{"compound": "monoclinic Cd3SSeTe", "space_group": "Cm, no. 8", "system": "Cm ordered phase, 57% dissimilar pairs", "method": "Stillinger-Weber (force field)", "energy per atom referenced to the Cm-ordered phase with 71% unlike pairs [meV atom⁻¹]": 1.136}